## K2MnVCl6 (P21/c)
PBE results
formation enthalpy: -1.5 eV atom⁻¹

## Mg3In (P63/mmc)
r2SCAN results
formation enthalpy: -0.1 eV atom⁻¹

## VRh3Ge2 (P21/m)
r2SCAN results
formation enthalpy: -0.5 eV atom⁻¹

## TiCuSi (Pnma)
PBE results
formation enthalpy: -0.5 eV atom⁻¹

## CoMn2MoO6 (R3)
r2SCAN+U results
formation enthalpy: -1.8 eV atom⁻¹

## K2ReCl6 (P21/c)
r2SCAN results
formation enthalpy: -1.6 eV atom⁻¹
lab value: K2ReCl6 (Fm-3m): formation enthalpy = -1310.4 kJ/mol (298 K)

## LuBiF6 (P-6m2)
HSE06 results
formation enthalpy: -3.2 eV atom⁻¹

## Mn2NbN3 (Cc)
r2SCAN results
formation enthalpy: -0.8 eV atom⁻¹

## Tl2PbSnS4 (Cc)
r2SCAN+rVV10 results
formation enthalpy: -0.5 eV atom⁻¹

## Ca2Mg2As2O (I4/mmm)
r2SCAN+rVV10 results
formation enthalpy: -1.8 eV atom⁻¹

## CoSiF6 (R-3)
r2SCAN+U results
formation enthalpy: -3.0 eV atom⁻¹

## Ti2Nb7V (P4mm)
PBE results
formation enthalpy: 0.0 eV atom⁻¹

## GdSc2Be3Si3 (P-6m2)
r2SCAN results
formation enthalpy: -0.6 eV atom⁻¹

## triclinic Mg2B2O5
PBEsol results
formation enthalpy: -2.7 eV atom⁻¹

## HgReCl6 (R-3)
r2SCAN+rVV10 results
formation enthalpy: -0.9 eV atom⁻¹

## V3ClF5 (Cmmm)
r2SCAN results
formation enthalpy: -2.8 eV atom⁻¹

## Ag2CdSnSe4 (Pmn21)
r2SCAN+rVV10 results
formation enthalpy: -0.4 eV atom⁻¹
lab value: Ag2CdSnSe4 (orthorhombic, Cmc21): formation enthalpy = -300.8 kJ/mol (298 K, EMF)

## Fr4HgSb2 (R-3m)
r2SCAN+rVV10 results
formation enthalpy: -0.5 eV atom⁻¹

## ZnGaZrN3 (R3m)
r2SCAN+rVV10 results
formation enthalpy: -1.0 eV atom⁻¹

## C2HO2NS2 (P-1)
r2SCAN+D4 results
formation enthalpy: -0.5 eV atom⁻¹

## CoO2H (Pnnm)
r2SCAN results
formation enthalpy: -1.2 eV atom⁻¹

## AlPO4 (Cc)
r2SCAN0 results
formation enthalpy: -2.9 eV atom⁻¹
lab value: AlPO4 (phase not stated): formation enthalpy = -1733.8 kJ/mol (single crystal, 298 K)

## PrFeRu3Si4 (I4/mmm)
r2SCAN results
formation enthalpy: -0.7 eV atom⁻¹

## RbClO3 (I-43m)
PBE results
formation enthalpy: -0.7 eV atom⁻¹
lab value: RbClO3 (R3m): formation enthalpy = -392.4 kJ/mol, or -0.8134 eV/atom (298 K)